Calculated properties

Crystal & System & Functional & Remark & Result \\
\hline
the gas-phase reaction SnH3(OEt) → SnH3(OH) + C2H4 & - & ωB97M-V//PBE0-D3(BJ) & not checked against measurements & molar enthalpy of reaction, Δ_rH_m, at 298 K 54.6 kJ/mol; Gibbs free energy of reaction at 298 K and 1 bar 8 kJ/mol; Gibbs free energy of reaction at 500 K and 1 bar -26 kJ/mol; Gibbs free energy of reaction at 700 K and 1 bar -59 kJ/mol \\
gas-phase reaction SnH3Br → SnH2 + HBr & - & ωB97M(2)//PBE0-D3(BJ) & not checked against measurements & molar enthalpy of reaction, Δ_rH_m, at 298 K 179.5 kJ/mol \\
gas-phase reaction Al(N(CH3)2)2(dmap) → Al(N(CH3)2)(dmap) + N(CH3)2 & dmap: 1-dimethylamino-2-propoxide & CCSD(T)//PBE0-D3(BJ) & not checked against measurements & 298 K enthalpy of reaction 399.3 kJ/mol \\
gas-phase reaction BCl2(NHEt) → BHCl2 + HN=CHMe & - & r²SCAN-D4//PBE0-D3(BJ) & not checked against measurements & molar enthalpy of reaction, Δ_rH_m, at 298 K 226.0 kJ/mol \\
the gas-phase reaction SnCl3(NHtBu) → SnCl3(NH2) + Me2C=CH2 & - & ωB97M-V//PBE0-D3(BJ) & not checked against measurements & molar enthalpy of reaction, Δ_rH_m, at 298 K 72.2 kJ/mol; Gibbs free energy of reaction at 298 K and 1 bar 14 kJ/mol; Gibbs free energy of reaction at 500 K and 1 bar -27 kJ/mol; Gibbs free energy of reaction at 700 K and 1 bar -67 kJ/mol \\
gas-phase reaction HfI4 + SiH(NH2)3 → HfHI3 + SiI(NH2)3 & second reactant: a molecular model of a hydride on nitride; surface modeled: silicon nitride & r²SCAN-D4//ωB97X-D3(BJ) & not checked against measurements & H(products) − H(reactants) at 298 K 95.4 kJ/mol \\
the gas-phase reaction Ta(OEt)5 + H2O → Ta(OH)(OEt)4 + EtOH & - & r²SCAN-D4//PBE0-D3(BJ) & not checked against measurements & molar enthalpy of reaction, Δ_rH_m, at 298 K 10.7 kJ/mol \\
bimolecular gas-phase insertion step SiCl$_{2}$ + Zn(CH$_{3}$)$_{2}$ → Zn(SiCl$_{2}$CH$_{3}$)(CH$_{3}$) & - & CCSD(T)//ωB97X-D3(BJ) & - & H(products) − H(reactants) at 298 K -180.1 kJ/mol \\